Q: What does r²SCAN+rVV10//rev-vdW-DF2 give for the reaction Sc(Me-amd)Cp2(g) + 27/5 Al(CH3CH(CH2)CH3)3(g) → Al3Sc(s) + 12/5 AlCp(g) + 81/5 CH3C(CH2)CH3(g) + 2 HCN(g) + 53/5 H2(g) (Me-amd: N,N'-dimethylacetamidinate) (remark: this method missed its lab check, putting depositions too far uphill)?
A: The electronic contribution to the reaction energy is 22.11 eV, the Gibbs free energy of reaction at 200 °C and 1 bar partial pressure of each gas is 1.83 eV, the Gibbs free energy of reaction at 300 °C and 1 bar partial pressure of each gas is -1.74 eV and the Gibbs free energy of reaction at 400 °C and 1 bar partial pressure of each gas is -5.32 eV.

Task: estimate the r²SCAN+rVV10//rev-vdW-DF2 result for the reaction WH2Cp2(g) + 10 H2O(g) → W(s) + 10 CO(g) + 16 H2(g) (remark: this method missed its lab check, putting depositions too far uphill).
Answer: electronic contribution to the reaction energy 17.10 eV, Gibbs free energy of reaction at 200 °C and 1 bar partial pressure of each gas 4.34 eV, Gibbs free energy of reaction at 300 °C and 1 bar partial pressure of each gas 2.36 eV and Gibbs free energy of reaction at 400 °C and 1 bar partial pressure of each gas 0.35 eV

Task: estimate the optB88-vdW//rev-vdW-DF2 result for the reaction Ni(iPr-amd)2(g) + 4 SiH3Cl(g) → NiSi2(s) + 2 CH3CH(CH3)NCHCH3(g) + 2 SiCl2(g) + 2 CH3CN(g) + C2H2(g) + 8 H2(g) (iPr-amd: N,N'-diisopropylacetamidinate) (remark: this method missed its lab check, putting depositions too far uphill).
Answer: electronic contribution to the reaction energy 6.83 eV, Gibbs free energy of reaction at 200 °C and 1 bar partial pressure of each gas -1.08 eV, Gibbs free energy of reaction at 300 °C and 1 bar partial pressure of each gas -2.49 eV and Gibbs free energy of reaction at 400 °C and 1 bar partial pressure of each gas -3.90 eV

Task: estimate the r²SCAN+rVV10//rev-vdW-DF2 result for the reaction Ir(C2H4)2(acac)(g) + 43/2 O3(g) → Ir(s) + 7 CO2(g) + 2 CO(g) + 43/2 O2(g) + 15/2 H2O(g) (acac: acetylacetonate) (remark: this method missed its lab check, putting depositions too far uphill).
Answer: electronic contribution to the reaction energy -81.42 eV, Gibbs free energy of reaction at 200 °C and 1 bar partial pressure of each gas -92.03 eV, Gibbs free energy of reaction at 300 °C and 1 bar partial pressure of each gas -94.28 eV and Gibbs free energy of reaction at 400 °C and 1 bar partial pressure of each gas -96.48 eV

Task: estimate the optB88-vdW//rev-vdW-DF2 result for the reaction Cu(hfac)(cod)(g) + 11/4 O2(g) → Cu(s) + cod(g) + 5/4 CF4(g) + 15/4 CO2(g) + HF(g) (cod: 1,5-cyclooctadiene, hfac: hexafluoroacetylacetonate) (remark: this method missed its lab check, putting depositions too far uphill).
Answer: electronic contribution to the reaction energy -12.46 eV, Gibbs free energy of reaction at 200 °C and 1 bar partial pressure of each gas -14.77 eV, Gibbs free energy of reaction at 300 °C and 1 bar partial pressure of each gas -15.23 eV and Gibbs free energy of reaction at 400 °C and 1 bar partial pressure of each gas -15.69 eV

Task: estimate the RPBE//rev-vdW-DF2 result for the reaction TaF5(g) + 13/4 SiH2Cl2(g) → TaSi2(s) + 5/4 SiF4(g) + 13/2 HCl(g) (remark: this method missed its lab check, putting depositions too far uphill).
Answer: electronic contribution to the reaction energy 2.74 eV, Gibbs free energy of reaction at 200 °C and 1 bar partial pressure of each gas 0.89 eV, Gibbs free energy of reaction at 300 °C and 1 bar partial pressure of each gas 0.52 eV and Gibbs free energy of reaction at 400 °C and 1 bar partial pressure of each gas 0.15 eV

Q: What does rev-vdW-DF2 give for MoSi2(s) formation via Mo(C6H6)2(g) + 4 SiH2I2(g) → MoSi2(s) + 2 C6H6(g) + 2 SiI4(g) + 4 H2(g) (remark: this method missed its lab check, putting depositions too far uphill)?
A: The electronic contribution to the reaction energy is -3.27 eV, the Gibbs free energy of reaction at 200 °C and 1 bar partial pressure of each gas is -4.70 eV, the Gibbs free energy of reaction at 300 °C and 1 bar partial pressure of each gas is -4.98 eV and the Gibbs free energy of reaction at 400 °C and 1 bar partial pressure of each gas is -5.26 eV.

Q: What does r²SCAN+rVV10//rev-vdW-DF2 give for the reaction Ru(PhEt)(chd)(g) + O3(g) → Ru(s) + PhEt(g) + C6H6(g) + O2(g) + H2O(g) (PhEt: ethylbenzene, chd: 1,3-cyclohexadiene) (remark: this method missed its lab check, putting depositions too far uphill)?
A: The electronic contribution to the reaction energy is -5.12 eV, the Gibbs free energy of reaction at 200 °C and 1 bar partial pressure of each gas is -6.71 eV, the Gibbs free energy of reaction at 300 °C and 1 bar partial pressure of each gas is -7.03 eV and the Gibbs free energy of reaction at 400 °C and 1 bar partial pressure of each gas is -7.35 eV.